Calculated properties

a bilayer of boron phosphide on MoSSe (S-Mo-Se from the bottom) in AbA Ab stacking, sites lettered from the bottom, anions in capitals, strained to a common lattice by HSE06-D3(BJ) on r2SCAN+rVV10 geometries (remark: not checked against measurements; sensitive to the layer spacing, which this method didn't relax) => total energy relative to AbA Bc stacking 68.24 meV per unit cell